When K3GeO3(NH2) (P-1) is calculated with r2SCAN meta-GGA, the ΔHf is -1.36 eV atom⁻¹.
We ran r2SCAN meta-GGA on HfTi3C4 (Cmmm) and found that its ΔHf is -0.96 eV atom⁻¹.